Rb2PtC2 [P-3m1], on the lattice of Cs2PtC2 by DFT-r2SCAN -> lowest optical phonon frequency at Γ (imaginary shown as negative) 30.64 1/cm
BaCdAsF [P4/nmm] by DFT-PBEsol -> lowest optical phonon frequency at Γ (imaginary shown as negative) 58.53 1/cm
PdCo2NiSi8 [C2/m] by GFN1-xTB (tight binding) -> lowest optical phonon frequency at Γ (imaginary shown as negative) -34.24 1/cm
BaCa2PAs [P4mm] by DFT-PBE -> lowest optical phonon frequency at Γ (imaginary shown as negative) 33.89 1/cm, average electronic part of the relative permittivity 6.454, static refractive index n(0) averaged over directions 2.541